DFT results

- ordered In<sub>0.5</sub>Al<sub>0.5</sub>BAs<sub>2</sub> (I-42m, No. 121): r2SCAN meta-GGA (remark: doubtful) average electron effective mass 0.22 m0
- BaLaN (P4/nmm, No. 129): r²SCANh V/N 32.6 Å³ per atom
- HgBe<sub>4</sub>Se<sub>2</sub>Te<sub>3</sub> (R3m, No. 160): MACE-MPA-0+D3(BJ) (machine-learned potential) (remark: without LO-TO splitting) highest-frequency Γ mode without LO–TO splitting 543 cm^-1
- SrAu<sub>4</sub>Sb<sub>4</sub> (I4/m, No. 87): vdW-DF-cx density of electronic states g(E) within roughly 0.2 eV on either side of the Fermi level 0.289 states/eV per atom
- ordered LiMg<sub>0.5</sub>Cd<sub>0.5</sub>As (P-4m2, No. 115): r2SCAN meta-GGA K<sub>0</sub> 52 GPa
- ZrIr<sub>6</sub>Al (P4/mmm, No. 123), uniaxial [001] strain of +2%: M06-SX density of electronic states g(E) within roughly 0.2 eV on either side of the Fermi level 0.354 states/eV per atom
- NiPtIr<sub>12</sub> (P-1, No. 2), in the NiPtCu<sub>12</sub> lattice: HSE06 hybrid DFT density of electronic states g(E) within roughly 0.4 eV on either side of the Fermi level 0.611 states/eV per atom
- Ca<sub>2</sub>BiI (P4/mmm, No. 123): GGA-PBEsol (remark: without LO-TO splitting) highest-frequency Γ mode without LO–TO splitting 175 cm^-1